DFT results

Within PBE, monoclinic Mn4ZnO8 (space group No. 12) is found to have a volume per atom of 11.4 Å^3/atom. Within HSE06, Sc3AlO6 (space group R3) (on the lattice of In3AlO6) is found to have a calculated energy band gap of 5.86 eV. Within PBEsol, tetragonal PbSi4 (space group No. 119) is found to have a mass per unit volume of 4.566 g/cm³, a mean nearest-neighbor separation of 2.429 Å, a lattice parameter along the a axis of 4.014 Å, a lattice parameter c of 28.85 Å and a mean bond length between the Si site and its 4 nearest neighbours of 2.442 Å. Within r²SCAN, monoclinic MgCdZnO3 (space group No. 4) (biaxially strained by +1.5% in the (001) plane) is found to have a volume per atom of 13.1 Å^3/atom.